{"compound": "Mg4VO5", "space_group": "I4/m", "system": "(001) surface, 6.4 Å film", "method": "r2SCAN meta-GGA", "remark": "not the ground state", "surface energy [J m⁻²]": 1.14}
{"compound": "tetragonal Au3 Mn1", "space_group": "I4/mmm", "system": "(100) face, 8.0 Å thick film", "method": "DFT-LDA", "remark": "doubtful: it includes the strain energy of another functional's geometry", "surface energy [J m⁻²]": 1.91}
{"compound": "monoclinic Al3 In1 P4", "space_group": "Cm", "system": "(010) face, 3.9 Å thick film", "method": "HSE06 hybrid DFT", "surface energy [J m⁻²]": 0.67}
{"compound": "orthorhombic Ba1 S3 V1", "space_group": "C2221", "system": "(110) face, 22.9 Å thick film", "method": "r2SCAN meta-GGA", "surface energy [J m⁻²]": 0.21}
{"compound": "tetragonal Nb4 Si1 Zn1", "space_group": "P4/mcc", "system": "(101) face, 5.9 Å thick film", "method": "HSE06 hybrid DFT", "remark": "doubtful: it includes the strain energy of another functional's geometry", "surface energy [J m⁻²]": 2.46}
{"compound": "tetragonal Fe3 Ta1 V2", "space_group": "P4/mmm", "system": "(101) face, 10.7 Å thick film", "method": "DFT-LDA", "remark": "doubtful: it includes the strain energy of another functional's geometry", "surface energy [J m⁻²]": 3.33}
{"compound": "tetragonal Fe1 Pd3", "space_group": "I4/mmm", "system": "(100) face, 7.7 Å thick film", "method": "WC", "remark": "doubtful: it includes the strain energy of another functional's geometry", "surface energy [J m⁻²]": 1.99}
{"compound": "tetragonal La2 Mg1 N2", "space_group": "I4/mmm", "system": "(100) face, 9.3 Å thick film", "method": "r2SCAN+SOC", "remark": "doubtful: it includes the strain energy of another functional's geometry", "surface energy [J m⁻²]": 1.19}
{"compound": "tetragonal Ru1 Ta4", "space_group": "I4/m", "system": "(110) face, 15.3 Å thick film", "method": "HSE06 hybrid DFT", "remark": "doubtful: it includes the strain energy of another functional's geometry", "surface energy [J m⁻²]": 3.41}
{"compound": "tetragonal Cd1 S2 Zn1", "space_group": "P-4m2", "system": "(100) face, 13.8 Å thick film", "method": "PET-OMat-S (machine-learned potential)", "surface energy [J m⁻²]": 0.36}
{"compound": "CuAsSe2", "space_group": "Pna21", "system": "(100) surface, 11.4 Å film", "method": "r2SCAN+D3(BJ)", "surface energy [J m⁻²]": 0.25}
{"compound": "CsAsH", "space_group": "C2/m", "system": "(010) surface, 14.1 Å film", "method": "r2SCAN+D3(BJ)+SOC", "remark": "doubtful: it includes the strain energy of another functional's geometry", "surface energy [J m⁻²]": 0.45}